Simulation summary

| formula | symmetry | system | method | calculated band gap Eg [eV] | expt. |
|---|---|---|---|---|---|
| BiSbTe3 | Pmn21, No. 31 | - | r²SCAN+D3(BJ) | 0.58 | - |
| HfZr2Rh6Ga3 intermetallic | Immm, No. 71 | P = 2.5 GPa | r2SCAN | 0.00 | - |
| Ba2CuZnAl2 intermetallic | P-6m2, No. 187 | - | PBEsol | 0.00 | - |
| Sc2Si4O11 | P-1 | on the lattice of Al2Si4O11 | TASK | 5.58 | - |
| K2Mg3SnP4 | C222 | - | Hartree-Fock | 7.16 | - |
| BiInO3 | Pna21 | - | vdW-DF-cx | 2.90 | - |
| Al2Te5 | I4/m | - | HSE06 | 1.82 | - |
| Sc2InN3 | Immm | +3% uniaxial strain along [100], other dimensions held | r²SCANh | 2.20 | - |
| NbAuLi | Cmme | at 12 GPa | PBEsol | 0.00 | - |
| rock salt AlN | - | - | SCAN | 5.46 | AlN (2H, P63mc): band gap 6.2 eV (300 K) |
| barium aluminum tantalum oxide Ba2AlTaO6 | Fm-3m, No. 225 | - | HSE06 | 4.78 | - |
| NbTi5C3N3 | P3m1, No. 156 | - | optB88-vdW | 0.00 | - |